Computed values

We ran rev-vdW-DF2 on the dissociation of adsorbed HCO into adsorbed CH and O on the Si/Ti-terminated Ti5Si3(0001) surface (remark: the program warned about an electronic state) and found that its C-O separation at the saddle point for the dissociating bond is 1.84 angstrom, its ν‡ (magnitude of the imaginary frequency, fixed slab) is 432 cm-1, its total net Bader charge of the adsorbed species in the TS geometry is -2.00 e and its ZPE correction to the forward barrier is -0.06 eV.

When the reaction HCOOH* → HCO* + OH* on Ru(10-15) precovered with 1.2 dmbd per nm² (1.69 nm² cell, dmbd: 2,3-dimethylbutadiene) is calculated with rev-vdW-DF2, the C-O separation at the saddle point for the dissociating bond is 2.00 angstrom, the ν‡ (magnitude of the imaginary frequency, fixed slab) is 221 cm-1, the total net Bader charge of the adsorbed species in the TS geometry is -0.72 e and the ZPE correction to the forward barrier is -0.07 eV.

We ran rev-vdW-DF2 on CCCHO* dissociation to CHCC* + O* at the (100) surface of rhodium and found that its C-O separation at the saddle point for the dissociating bond is 2.13 angstrom, its ν‡ (magnitude of the imaginary frequency, fixed slab) is 341 cm-1, its total net Bader charge of the adsorbed species in the TS geometry is -1.08 e and its ZPE correction to the forward barrier is -0.08 eV.

When the reaction CHC(O)CO* → CHC(C)O* + O* on Ir(100) is calculated with rev-vdW-DF2, the C-O separation at the saddle point for the dissociating bond is 1.94 angstrom, the ν‡ (magnitude of the imaginary frequency, fixed slab) is 385 cm-1, the total net Bader charge of the adsorbed species in the TS geometry is -1.09 e and the ZPE correction to the forward barrier is -0.04 eV.